zinc-blende GaAs (space group F-43m), interstitial Fe, charge +2, spin 2, about C3v symmetry, nucleus: As with 4 Ga at 2.51 to 2.52 Å and 1 Fe at 2.61 Å, 2.61 Å from the atom with the most spin by PBEsol on HSE06 geometries (remark: rough, as it's sensitive to the k-mesh) -> ⁷⁵As NQCC -5.80 MHz